crystal, symmetry, case, functional, result
orthorhombic Fe2CoPd3Ni2, Pmmm, +3% biaxial strain parallel to (100), DFT (LDA), longest Pd bond length in the first coordination shell 2.698 Å; ε⊥ (normal to the (100) plane) -3.775 %
Ag2PdO2, Immm, +3.6% biaxial strain in the (001) plane, DFT-PBE, longest Pd bond length in the first coordination shell 2.075 Å; ε⊥ (normal to the (001) plane) -4.337 %